Cr3N(11-20) slab (P6322, #182), 11.5-Å-thick slab
functional: GGA-PBEsol
work function: 3.7 eV

In2Ga2Al3As7 (Cm), Sb substituting for As (site 3 of 4), 1 in 14
functional: mBEEF
remark: doubtful: it includes the strain energy of another functional's geometry
substitution energy: 0.8 eV